Compound & Symmetry & System & Method & Remark & Average volume per atom [Å³ per atom] \\
\hline
GaV$_4$SiN$_2$ & P-6m2 & - & PBEsol & - & 11.1 \\
Cu3Au-type Cu$_3$Pt & - & - & PBEsol & - & 12.3 \\
Cd$_2$CaO$_3$ & P-3m1 & - & PBEsol & - & 13.1 \\
barium orthothiosilicate & Ama2 & - & PBEsol & - & 27.4 \\
ZnCaBaCs$_2$Se$_4$ & Cm & +1% (010) biaxial strain & PET-OMAD-S (machine-learned potential) & - & 35.6 \\
ZnVSrF$_6$ & P312 & - & LDA & - & 13.6 \\
beryllium peroxide & Pa-3 & -1% (001) biaxial strain & rMS-RPBEl & - & 6.7 \\
Ga$_4$HgAs$_4$S & R3m & - & MACE-MPA-0 (machine-learned potential) & - & 24.4 \\
cubic CaZrF6 & Fm-3m & +1.6% biaxial strain in the (001) plane & rMS-RPBEl & - & 21.1 \\
Rh7Co & Fm-3m & - & SCAN+rVV10 & not the ground state & 13.3 \\
Al$_2$Sc$_3$N$_5$ & R-3m & +2% (0001) biaxial strain & PBEsol & - & 10.3 \\
Co$_2$LaMgP$_2$ & P-3m1 & - & N12 & - & 15.0 \\
Al$_2$B$_3$N$_5$ & R3m & pressurized to 20 GPa & r²SCAN & - & 7.2 \\
Ir$_4$ErSr & F-43m & - & HSE06 & - & 18.1 \\
CaZnGe & F-43m & - & MS1 & - & 22.2 \\
CuAu$_2$FrSe$_2$ & C2/m & uniaxial strain ε = +1% along [010] & r2SCAN+D3(BJ)-ATM+SOC & - & 31.0 \\